Q: What does r2SCAN give for Ni6Co2Ti (space group C2/m)?
A: The ΔEf is -0.11 eV per atom.

Q: What does r2SCAN give for Ni3Pd2 (space group R-3m)?
A: The ΔEf is 0.07 eV per atom.

Task: estimate the r2SCAN result for La3Ga2Si4 (space group C2/m).
Answer: ΔEf -0.75 eV per atom

Q: What does r2SCAN give for AlRh5Zr2B2 (space group P4/mbm)?
A: The ΔEf is -0.93 eV per atom.

Q: What does r2SCAN give for PuCeSr2N4 (space group P2/m)?
A: The ΔEf is -1.36 eV per atom.

Task: estimate the r2SCAN result for SnCoFeZr (space group F-43m).
Answer: ΔEf -0.24 eV per atom

Q: What does r2SCAN give for Ag4BrClF2 (space group Pmmn)?
A: The ΔEf is -0.82 eV per atom.

Q: What does r2SCAN give for ZnPtNiLa (space group R3m)?
A: The ΔEf is -0.69 eV per atom.

Task: estimate the r2SCAN result for AgSr4 (space group I4/m).
Answer: ΔEf -0.07 eV per atom

Task: estimate the r2SCAN result for CaRh6SbAs3 (space group P-6m2).
Answer: ΔEf -0.67 eV per atom

Q: What does r2SCAN give for NaP2 (space group C2/m)?
A: The ΔEf is -0.41 eV per atom.

Q: What does r2SCAN give for Ba5Re3O15F (space group P63cm)?
A: The ΔEf is -2.64 eV per atom.